Calculated properties

formula, symmetry, system, functional, result
PtAuSe₄, C2/m, 197Au Mössbauer effect, r2SCAN+rVV10, nuclear quadrupole splitting of Au -1.25 mm/s; zz component of the Au electric-field-gradient tensor in its principal axis system -11.7 ×10²¹ V/m²; asymmetry parameter η of the Au EFG tensor 0.13
CrSiTe₃, R3̄, -, r2SCAN + SOC, Cr orbital moment for magnetization along the c axis 0.006 μB; Te orbital moment for magnetization along the c axis 0.007 μB; orbital moment μL of Te for spins parallel to the a axis 0.015 μB
La₄FeZn₃, P4/mmm, -, DFT-r2SCAN, E_hull 103 meV/atom; DOS at the Fermi level 0.91 per eV per atom; bare electronic specific heat coefficient γ 17.12 mJ/(mol K²)
CuIn₂AsS₂, I4̄m2, mobile holes (h⁺), HSE06 + SOC, S at carrier concentration 1e+18 cm⁻³ and T = 600 K 654 uV/K; S at carrier concentration 1e+19 cm⁻³ and T = 600 K 476 uV/K; S at carrier concentration 1e+20 cm⁻³ and T = 600 K 286 uV/K; S at carrier concentration 1e+21 cm⁻³ and T = 600 K 122 uV/K
Ti6IrZn, Amm2, 193Ir Mössbauer spectrum, DFT-r2SCAN, nuclear quadrupole splitting of Ir -1.71 mm/s; zz component of the Ir electric-field-gradient tensor in its principal axis system -11.0 ×10²¹ V/m²; asymmetry parameter η of the Ir EFG tensor 0.28
Ti3Mn4P4, Immm, -, r2SCAN + SOC, orbital moment μL of Mn for spins parallel to the a axis 0.013 μB; Mn orbital moment for magnetization along the c axis 0.017 μB
Sc4Ir2Ga, R-3m, -, DFT-r2SCAN, zz component of the Ir electric-field-gradient tensor in its principal axis system 3.15 ×10²¹ V/m²; asymmetry parameter η of the Ir EFG tensor 0.00; magnitude of e²qQ/h at the Ir site 62.1 MHz; highest Ir NQR frequency 31.1 MHz
MnAlSi, Pnma, electrons, HSE06 + SOC, S at carrier concentration 1e+18 cm⁻³ and T = 300 K -552 uV/K; S at carrier concentration 1e+19 cm⁻³ and T = 300 K -355 uV/K; S at carrier concentration 1e+20 cm⁻³ and T = 300 K -175 uV/K; S at carrier concentration 1e+21 cm⁻³ and T = 300 K -87 uV/K